Simulation summary

rhombohedral CdHg2Zn2Se5 (space group R3m, #160), on the lattice of CdHg2Zn2S5 by r2SCAN → average distance from each atom to its closest neighbor 2.436 Å, mean Se-site bond distance (CN = 4) 2.476 Å
SrAlO3 (space group Pm-3m), on the lattice of SrFeO3 by r2SCAN → average distance from each atom to its closest neighbor 2.074 Å, mean Al-site bond distance (CN = 6) 1.915 Å
rhombohedral Pd3C (space group R-3c, #167), on the lattice of Ni3C by r2SCAN → average distance from each atom to its closest neighbor 1.892 Å, mean Pd-site bond distance (CN = 2) 1.892 Å
orthorhombic Cu3Mo13 (space group Amm2, #38), +0.75% shear strain between [100] and [001] by r2SCAN → average distance from each atom to its closest neighbor 2.643 Å, shortest Mo nearest-neighbour distance 2.661 Å, longest center-to-vertex distance in the Mo coordination polyhedron 3.177 Å
orthorhombic GaB2As2Sb (space group Imm2, #44), +1% biaxial strain in the (100) plane, other dimensions held by r2SCAN → average distance from each atom to its closest neighbor 2.197 Å, shortest B nearest-neighbour distance 2.103 Å, longest center-to-vertex distance in the B coordination polyhedron 2.321 Å
monoclinic In2Ga2P3Sb (space group Cm, #8), +3% biaxial strain in the (010) plane, other dimensions held by PBEsol → average distance from each atom to its closest neighbor 2.517 Å, shortest In nearest-neighbour distance 2.538 Å, longest center-to-vertex distance in the In coordination polyhedron 2.769 Å
HfAg4Zn (space group F-43m), on the lattice of HfLi4Zn by r2SCAN → average distance from each atom to its closest neighbor 2.713 Å, mean Ag-site bond distance (CN = 6) 2.568 Å
Ni7Zn3 (space group C2/m), on the lattice of Ni7Cu3 by PBEsol → average distance from each atom to its closest neighbor 2.443 Å, mean Zn-site bond distance (CN = 12) 2.473 Å
CaCd2S3 (space group C2/m), on the lattice of CaMg2S3 by PBEsol → average distance from each atom to its closest neighbor 2.638 Å, mean Cd-site bond distance (CN = 6) 2.647 Å
trigonal WMo5N3 (space group P3m1, #156), +3% biaxial strain in the (0001) plane, other dimensions held by r2SCAN → average distance from each atom to its closest neighbor 2.181 Å, shortest N nearest-neighbour distance 2.177 Å, longest center-to-vertex distance in the N coordination polyhedron 2.202 Å
trigonal Ga8P3Sb5 (space group P3m1, #156), on the lattice of Ga8As3Sb5 by r2SCAN → average distance from each atom to its closest neighbor 2.528 Å, mean P-site bond distance (CN = 4) 2.499 Å
cubic MnCo2Sn (space group Fm-3m, #225), +3% uniaxial strain along [110], other dimensions held by PBEsol → average distance from each atom to its closest neighbor 2.551 Å, shortest Mn nearest-neighbour distance 2.548 Å, longest center-to-vertex distance in the Mn coordination polyhedron 2.613 Å